{"compound": "gaseous SiMeBr3⁻", "system": "doublet, anion of: tribromo(methyl)silane", "method": "ωB97X-D3(BJ)", "maximum Br–Si–C valence angle [°]": 103}